Simulation summary

Cs1 F6 Ge1 Li1 in P312, no. 149, biaxially strained by -3% in the (0001) plane by optB88-vdW => E(ε) − E(0) 5.498 meV/atom, average in-plane stress (tensile positive) -1.787 GPa
C1 Cu1 Ir1 Sr2 in P4/mmm, no. 123 by PBEsol => in-plane ρ0 × λ (⊥ c) 57.41 10⁻¹⁶ Ω m², out-of-plane (c-axis) ρλ product 7.933 10⁻¹⁶ Ω m², Poisson's ratio (Voigt–Reuss–Hill average) 0.284, longitudinal sound speed in the polycrystalline material 4.234 km/s, S-wave velocity of the polycrystalline material 2.324 km/s, Debye temperature (elastic) 274.7 K
F1 Na3 Te1 in Pm3̄m, no. 221, under uniaxial strain of +1.2% in the [111] direction by HSE06 => calculated bandgap 3.15 eV
Al1 Sb1 Te1 Zn1 in R3m, no. 160, under uniaxial strain of +2% in the [11̄00] direction by r2SCAN => lowest optical-branch frequency at the BZ center (negative for an imaginary mode) 47.98 1/cm, average high-frequency dielectric constant 9.110, long-wavelength index of refraction (isotropic average) 3.018
ordered MgSe₀.₅Te₀.₅ in I4̄2d, no. 122, at 4.5 GPa by DD-RSH-CAM => calculated bandgap 4.07 eV
Al2 La2 Sc1 in Cmmm, no. 65 by PBEsol => incompressibility 46 GPa
Zr2CuZn in P4/mmm by TPSS => cell volume per atom 17.5 Å^3/atom
K1 S2 Sb1 in P3̄m1, no. 164 by HISS => cell volume per atom 26.0 Å^3/atom
In1 Ta3 in Pm3̄n, no. 223 by HSE12s => D(E) averaged from about 0.2 eV below to about 0.2 eV above EF 1.228 states/eV per atom
Al5 Bi1 P3 Sb1 in R3m, no. 160 by PET-OMat-S (machine-learned potential) => elastic stiffness c44 29.53 GPa, Poisson's ratio (Voigt–Reuss–Hill average) 0.276, longitudinal sound speed in the polycrystalline material 5.202 km/s, S-wave velocity of the polycrystalline material 2.893 km/s, Debye temperature (elastic) 329.2 K
B3 N2 Sb1 in P4̄m2, no. 115 by r2SCAN => D(E) averaged from about 0.4 eV below to about 0.4 eV above EF 0.185 states/eV per atom
Al1 Co4 Ga2 Ge1 in Pmmm, no. 47 by PBEsol+SOC => total magnetic moment per atom 0.20 μB per atom
MnIn in P4/mmm by HSE06 => calculated bandgap 0.00 eV
WTiSiGe3 in Amm2 by PBEsol => cell volume per atom 14.8 Å^3/atom
B4 Nb3 in Immm, no. 71 by vdW-DF-cx => calculated bandgap 0.00 eV [measured: band gap = 0 eV (metallic, no gap)]
Ti2VAg in P42/mmc by HSE06 (remark: without LO-TO splitting) => highest phonon wavenumber at q = 0 (without LO–TO splitting) 349 1/cm